Calculated properties

Task: estimate the HSE06 result for a thin (100)-oriented layer of BaNi2Si (approximately 10 Å thick).
Answer: theoretical band-gap energy 0.00 eV

Q: What does r2SCAN give for YNiGe in Pnma?
A: The near-Fermi-level density of states (DOS, window half-width ≈ 0.4 eV) is 0.538 states/eV per atom.

Task: estimate the HSE06 result for a neutral tantalum vacancy in Hf2Ta2C3N in Pmmm (supercell of 32 atoms).
Answer: near-Fermi-level density of states (DOS, window half-width ≈ 0.4 eV) 0.175 states/eV per atom

Q: What does r2SCAN give for a (110)-oriented Ir3Ni surface in Pmmm (8.7 Å thick)?
A: The average nearest-neighbor distance ⟨d_NN⟩ is 2.593 Å, the height difference between the highest and lowest nuclei in the film is 6.472 Å and the shortest interatomic distance is 2.570 Å.

Task: estimate the PBEsol result for neutral antisite phosphorus on the cadmium sublattice in LaAgCdP2 in P3m1 (supercell of 30 atoms).
Answer: theoretical E_gap (HOMO-LUMO) 0.000 eV

Q: What does HSE06 give for In substituting for As in Cu3AsS4 in I-42m (1 in 4)?
A: The near-Fermi-level density of states (DOS, window half-width ≈ 0.4 eV) is 0.310 states/eV per atom.

Task: estimate the WC result for a (010)-oriented Ag2AuGaF6 surface in C2/m (12.8 Å thick).
Answer: theoretical band-gap energy 1.54 eV

Q: What does PBEsol give for WPt2Si3 in Pmc21?
A: The E_f is -0.59 eV per atom.

Task: estimate the HSE06 result for a tantalum dopant on a vanadium site in VFe4AlSi2 in R-3m (1 out of 4) (remark: doubtful: it includes the strain energy of another functional's geometry).
Answer: energy of substitution 0.61 eV

Q: What does SCAN give for a sulfur dopant on a selenium site (site 2 of 2) in MgSe in Pmmn (with 2.78% sulfur)?
A: The theoretical largest gap near E_F is 3.194 eV and the theoretical E_gap (HOMO-LUMO) is 3.194 eV.
Measurements on undoped MgSe (zincblende, F-43m) find a band gap of 4.0 eV.

Task: estimate the r2SCAN result for LaYbSe3 in Cmcm.
Answer: Voigt–Reuss–Hill shear modulus 32.86 GPa, Hill-averaged Young's modulus 84.95 GPa, Poisson's ratio from the Hill-averaged bulk and shear moduli 0.293, v_L (polycrystal) 4.063 km/s, S-wave velocity of the polycrystalline material 2.200 km/s and Debye temperature derived from elastic moduli 244.1 K

Task: estimate the PBEsol result for a thin (100)-oriented layer of BaAgSb (≈7-Å-thick layer with the outermost Ag substituted by Li, indices in the ordered crystal's lattice basis).
Answer: work function Φ 3.16 eV

Q: What does r2SCAN give for Ge substituting for In in InAl3B2P6 in P1 (1 in 4)?
A: The energy of substitution is 0.75 eV.

Q: What does r2SCAN give for a neutral zirconium vacancy in ZrGe in Cmcm (Zr-rich limit, 24-atom supercell)?
A: The formation energy E_f is 2.72 eV.

Q: What does HISS give for a neutral silver vacancy in AgSnF6 in P-1 (supercell of 32 atoms)?
A: The near-Fermi-level density of states (DOS, window half-width ≈ 0.4 eV) is 0.240 states/eV per atom.

Q: What does PBEsol give for a selenium dopant on an oxygen site in BaLaO in P4/nmm (1 out of 8) (remark: doubtful: a reported test of magnetic order or of stability may not show what is said of it)?
A: The energy of substitution is 2.07 eV.

Q: What does PBEsol give for a thin (10-10)-oriented layer of Sr2NiCu (≈7-Å-thick layer with the outermost Cu substituted by Co, indices in the ordered crystal's lattice basis)?
A: The magnetic moment is 0.24 μB/atom.

Q: What does HSE06 give for a neutral Cu-on-Mg antisite in SrMgCu2 in P63/mmc (32-atom cell)?
A: The near-Fermi-level density of states (DOS, window half-width ≈ 0.4 eV) is 0.396 states/eV per atom.

Q: What does PBEsol give for Ca12SnSi3O4 in Pm (remark: doubtful: the cell and its end members may not have kept one structure)?
A: The Ca3SiO–Ca3SnO mixing energy (Pnma endmembers as reference) is 3.629 meV per atom.

Q: What does LAK give for a neutral bismuth self-interstitial in InBiSe2 in R3m (relative to the pure elements, supercell of 28 atoms) (remark: doubtful: it includes the strain energy of another functional's geometry)?
A: The formation energy E_f is 2.17 eV.

Task: estimate the HSE06 result for Ir2MnTe6 in C2/m (remark: doubtful: it includes the strain energy of another functional's geometry).
Answer: E_f -0.37 eV per atom

Task: estimate the HSEsol result for FePdNi4 in C2/m.
Answer: magnetic moment 1.14 μB/atom

Q: What does optB88-vdW give for AuPO4 in C2/c?
A: The theoretical largest gap near E_F is 2.034 eV and the theoretical E_gap (HOMO-LUMO) is 1.860 eV.

Task: estimate the r2SCAN result for the (110) surface of TiTa2Te4 in C2/m (6.9 Å film).
Answer: near-Fermi-level density of states (DOS, window half-width ≈ 0.2 eV) 0.401 states/eV per atom, spin polarization around the Fermi energy 58.79 % and largest on-site spin moment 1.239 μ_B